Q: What does PBEsol give for cubic Cs₂SiF₆ [#225]?
A: The low-frequency dielectric constant is 5.7.

Task: estimate the PBEsol result for monoclinic SrCaTa₂N₂O₄ [#6].
Answer: low-frequency dielectric constant 46.3